r2SCAN+rVV10 gives the interface between Ta (110) and Ta<sub>2</sub>O<sub>5</sub> (100) (B-type pentoxide type) a vertical distance across the interface of 1.58 Å.

r2SCAN+rVV10 predicts that the interface between Ir (111) and NaTaO<sub>3</sub> (120) (orthorhombic perovskite type) has a vertical distance across the interface of 1.97 Å.

r2SCAN+rVV10 predicts that the interface between Ba (110) and CaF<sub>2</sub> (111) (fluorite type) has a vertical distance across the interface of 2.70 Å.

r2SCAN+rVV10 predicts that the interface between Pt (001) and La-terminated La<sub>2</sub>SiO<sub>5</sub> (010) (X1 oxyorthosilicate type) has a vertical distance across the interface of 2.13 Å.